Calculated properties

Calculations on ZnInO₄B in Pnma, No. 62 (start: r²SCAN) with G0W0 from r2SCAN yield a least direct gap by G0W0 from r2SCAN of 4.49 eV and an excess of the least direct gap over the band gap by G0W0 from r2SCAN of 0.00 eV.
With DFT (r2SCAN), we obtain for Hf₃EuN₅ in Cmcm, No. 63 a density of 10.92 g/cm³, an energy above competing phases of 23 meV/atom, a cohesive energy of 6.79 eV/atom and a states at Fermi level of 0.27 per eV per atom.
Calculations on Ba3Ca2As3 in P63/mcm with r2SCAN+rVV10 yield a shear modulus of 19 GPa and a Young's modulus of 49 GPa.
With DFT (r2SCAN), we obtain for the (100) surface of Sc5HfN4 in C2/m a surface energy of 1.21 J/m2.
Calculations on AuPd₄Hf₉ in P4/mmm, No. 123 with DFT (r2SCAN) yield a net magnetic moment of 0.00 μB/atom.
With DFT (r2SCAN), we obtain for NiCoSi₂(111) surface in P2₁/m, No. 11 (no spin) a work function of 4.72 eV.
Calculations on HfTi2SnC2Sb in P21/m with DFT (r2SCAN) yield a net magnetic moment of 0.00 μB/atom.
With DFT (r2SCAN), we obtain for the (001) surface of AgZn2BSe4 in I-42m a surface energy of 0.52 J/m2.
With DFT (r2SCAN), we obtain for ScHf2ZrN5 in Cmcm a volume of 11.9 Å³/atom.
With r2SCAN+rVV10, we obtain for Bi₂BaTe₄ in Pnma, No. 62 a density of 6.87 g/cm³, an energy above competing phases of 5 meV/atom and a cohesive energy of 3.27 eV/atom.
Calculations on GaCo₂Ta₂Sb(112) surface in I-42d, No. 122 (no spin) with r2SCAN+rVV10 (remark: may be polar) yield a surface energy of 2.54 J/m2.
Calculations on Y3MoO6 in R-3 with r2SCAN+U yield a volume of 14.2 Å³/atom.